Simulation summary

r²SCAN gives ZrNiPdSn (F-43m) a plasma frequency of 4.02 eV, a rms Fermi velocity of 4.82 ×10⁵ m/s and a resistivity times mean free path of 14.9 ×10⁻¹⁶ Ω m².
r²SCAN predicts that CoNi4Rh2Ir (P2/m) has a resistivity times mean free path along worst axis of 10.2 ×10⁻¹⁶ Ω m² and a spin polarisation of current of 12 %.